Calculated properties

According to DFT (PBEsol), the neutral Rh vacancy in cubic Cu4RhTa (#216) (pure-element reservoirs, 24-atom supercell) has an E_f of 3.51 eV.
According to HSE06 hybrid DFT, orthorhombic Ga3Tl6Zr2Hf (#69) has an average volume per atom of 21.7 Å³/atom.
At the HISS level, a (1 0 0)-oriented orthorhombic Zn2Hg2CdSe5 surface (#44) (film 8.3 angstroms in thickness) shows a calculated minimum direct energy gap of 1.992 eV.
According to HSE06+D3(BJ), W at the Mo position (site 2 of 2) in hexagonal Mo3ZrS8 (#187) (1 of 9 replaced) has a density of electronic states g(E) within roughly 0.4 eV on either side of the Fermi level of 0.106 states/eV per atom.
At the HSE06 hybrid DFT level, monoclinic Mg2Cu4SiGeSe7S (#6) shows a density of 4.652 g/cc, a mean distance to the closest neighbouring atom of 2.350 Å, a lattice parameter a of 6.769 Å, a b of 8.040 Å, a lattice parameter c of 6.799 Å and an interaxial angle β in the conventional cell of 107.6 deg.
At the r2SCAN+rVV10 level, a neutral Mo-on-Ag antisite in Mo7Ag (P4/mmm) (32-atom cell, Mo-rich) shows an E_f of -0.07 eV.
According to SCAN+rVV10, I at the Se position in 1T-hafnium diselenide (#164) (1 of 18 replaced) has an energy of substitution of 0.57 eV.
At the r2SCAN meta-GGA level, Mg at the Ag position in tetragonal Ag2Pd9Pt (#123) (1 of 4 replaced) shows an energy of substitution of -1.89 eV.
At the MACE-MPA-0 (machine-learned potential) level, the neutral Mn vacancy (site 2 of 3) in orthorhombic Co3Mn5 (#65) (supercell of 32 atoms, under cobalt-rich conditions) shows an E_f of 1.79 eV.
At the r2SCAN+D4 level, neutral O at an interstitial site in trigonal In6NP5 (#156) (36-site supercell) shows a calculated energy gap between occupied and unoccupied states of 0.000 eV.
According to BEEF-vdW, a free-standing 2D crystal of monoclinic PtTaS2Se2 (#8) (1L nanosheet) has a density of electronic states g(E) within roughly 0.2 eV on either side of the Fermi level of 0.698 states/eV per atom.
At the BEEF-vdW level, Sb at the Ge position in hexagonal dinickel germanide (#194) (1 of 12 replaced) shows a density of electronic states g(E) within roughly 0.4 eV on either side of the Fermi level of 0.617 states/eV per atom.